When N2OTi2 [P1] is calculated with an optimally tuned hybrid (PBE-based), the calculated excess of the least direct gap over the band gap, by the optimally tuned hybrid is 0.00 eV, the tuned share of exact exchange at short range is 10.6 % and the spread of the Wannier function that it's tuned on is 1.96 Å².